Computed values

Within HISS, Au2 Sn1 Sr1 Zn1 (space group I-4m2) is found to have a calculated band gap of 0.00 eV.
Within r²SCAN, the (010) facet of As1 Co1 Ni1 (space group Pnma) (7.0 Å film) is found to have a density of states within about 0.2 eV of the Fermi level of 0.682 states/eV per atom.
Within HSE, a Te atom occupying a Se lattice site (next to 4 Rh) in Ag1 Rh5 Se8 (space group F-43m) (3.12% Te) is found to have a density of states within about 0.4 eV of the Fermi level of 0.347 states/eV per atom.
A (001) film of ScZnIn2 (about 7 Å thick ({0001} on the underlying hexagonal axes)) was studied in TM, where its calculated band gap equals 0.00 eV.
Ga substituting for Hg in Cd2Hg2ZnS5 (space group F222) (1 in 6) was studied in GGA-PBEsol, where its substitution energy equals -0.37 eV.
A Cu atom occupying a Zn lattice site (site 1 of 3) in Mg1 S1 Se1 Zn1 (space group Cm) (1 in 9) was studied in r²SCAN+rVV10, where its substitution energy equals 1.91 eV.
Al3 As3 Ga1 P1 (space group Pmm2) was studied in GGA-PBEsol, where its calculated widest gap near the Fermi level equals 1.238 eV and its calculated gap between filled and empty levels equals 1.238 eV.
Zr2CoNi2PdGe3 (space group Amm2) was studied in PET-OMat-S (machine-learned potential), where its elastic Debye temperature equals 335.4 K.
The (11-20) facet of Hf2 N4 Nb1 Zr1 (space group R-3m) (7.9 Å film) was studied in r²SCAN, where its density of states within about 0.2 eV of the Fermi level equals 0.474 states/eV per atom.
A Ru atom occupying an Ir lattice site (9-fold site) in Ir5 Sn7 (space group I4mm) (1 in 15) was studied in GGA-PBEsol, where its density of states within about 0.4 eV of the Fermi level equals 0.412 states/eV per atom.
Within ωB97X, Hg8 S3 Se1 Te4 (space group C2) (remark: doubtful: it includes the strain energy of another functional's geometry) is found to have an energy of mixing from Hg2SeTe and Hg2STe in the I-42d structure of 1.177 meV/atom.
Within HSE, InAl2NP2 (space group Imm2) is found to have a calculated widest gap near the Fermi level of 1.718 eV and a calculated gap between filled and empty levels of 1.718 eV.
A (001) film of MgTaGe (about 14 Å thick (on the ordered crystal's own axes)) was studied in optB88-vdW, where its density of states within about 0.2 eV of the Fermi level equals 0.589 states/eV per atom.
Within GGA-PBEsol, Sb substituting for Si in Ti3C2Si (space group P63/mmc) (1 in 8) is found to have a density of states within about 0.4 eV of the Fermi level of 0.306 states/eV per atom.
A Hf atom occupying a Ti lattice site in Ir1 Ti3 Zr2 (space group R-3m) (1 in 12) was studied in PET-OMat-S (machine-learned potential), where its substitution energy equals 0.34 eV.
An Ag atom occupying a Ti lattice site in C5 Hf3 Ti2 (space group C2/m) (1 in 6) was studied in PET-OMAD-S (machine-learned potential), where its substitution energy equals 6.49 eV.
The (010) facet of Al3 Pt1 Ru2 (space group Cmmm) (12.6 Å film) was studied in r²SCAN, where its surface energy equals 2.53 J/m2.
Within HSE, the (100) facet of Co1 Mo1 Ni2 (space group I4/mmm) (7.0 Å film) is found to have a density of states within about 0.2 eV of the Fermi level of 0.521 states/eV per atom.
A neutral vacancy on the N sublattice (next to 4 Hf and 2 Nb) in C2 Hf4 N3 Nb1 (space group C2/m) (30-atom cell, from the pure elements) was studied in r²SCAN, where its formation energy equals 3.29 eV.
Within GGA-PBEsol, Ag2 Cd3 Pd4 (space group Immm) is found to have a density of states within about 0.4 eV of the Fermi level of 0.340 states/eV per atom and an energy of mixing from Pd4Ag5 and Pd4Cd5 in the I4/mmm structure of -44.84 meV/atom.
Co4Ga3Al (space group P4/mmm) was studied in HSE (remark: doubtful: it includes the strain energy of another functional's geometry), where its formation energy equals -0.16 eV/atom.
Within PBEsol+DMFT, Al2 Fe5 Si1 (space group Fmmm) is found to have a largest lasting moment of a d shell in the paramagnet of 2.050 μB and a largest instantaneous moment of a d shell of 2.418 μB.
Within GGA-PBEsol, As2 Fe1 U1 (space group P4/nmm) is found to have a density of states within about 0.4 eV of the Fermi level of 1.657 states/eV per atom and a spin polarisation near the Fermi level of 10.91 %.
Within r²SCAN+D3(BJ)-ATM, C2 Hf5 N4 V1 (space group P3m1) is found to have a density of states within about 0.4 eV of the Fermi level of 0.324 states/eV per atom.